First-principles data

anatase TiO2 with 1 Zr for Ti in 8 formula units, (101) film at +2% biaxial strain, space group P1, the ideal anatase cell's axes / r²SCAN+rVV10 (remark: not checked against measurements) / unit cell parameter a 3.754 Å / unit-cell dimension b 3.877 Å / c 9.840 Å / V_f.u. 35.79 Å3 / largest deviation of α, β or γ from 90° 1.6 degrees
Al-doped polar orthorhombic ZrO2 (Pca2₁) with Al on 6.25% of cation sites and charge-compensating vacancies on 1.56% of O sites, (001) film at +1% biaxial strain, one quasi-random Zr30Al2O63 cell / r²SCAN+rVV10 (remark: not checked against measurements) / a lattice parameter 5.309 Å / cell length b 5.094 Å / lattice parameter c 5.040 Å